DFT results

compound; case; functional; remark; initial-state Zn 1s core-level binding energy shift relative to the Zn average in the defect-free film [eV]; ΔE_B(Zn 1s, initial state) with respect to the same site in the defect-free cell [eV]
amorphous InGaZnO4 of low density (5.53 g/cm³); "Zn atom (bonded to 4 O; 3.42 Å from the defect) at an O vacancy holding one H (charge +1; as H on metal; the missing O was bonded to 3 In and 1 Ga; nearest metals Ga at 1.9 Å, In at 2.3 Å, In at 2.4 Å, In at 2.5 Å and In at 3.0 Å)"; r²SCAN; "not checked against measurements; a learned potential made the glass; without the cell's charged background, about 0.2 eV higher per unit of positive charge; with the core hole its sign may differ"; -0.04; 0.04